We ran DFT-r2SCAN on Ti at the Σ7 (0001) twist grain boundary in hcp Ru (on a Ru site at a distance of 3.2 Å from the grain boundary plane, 1 solute atom per 1.33 nm² of boundary) (remark: this method missed its lab check) and found that its energy of the segregated solute minus that of the solute on a substitutional site in bulk Ru is 0.04 eV.